Computed values

[r²SCAN] Cu (Fm3̄m), Ti-C pair (Ti on Cu's site and interstitial C), 108-site supercell, 4.08 Å apart, sharing 1 host neighbour, C beside 6 Cu: relaxation volume change ΔV_rel on pairing = 0.3 Å^3, greatest distance moved by a host atom = 0.15 angstrom, Bader charge on Ti = 1.39 e, closest Ti-Cu contact = 2.54 angstrom, offset Δr(Ti) from the lattice site = 0.03 angstrom, Bader charge on C = -0.94 e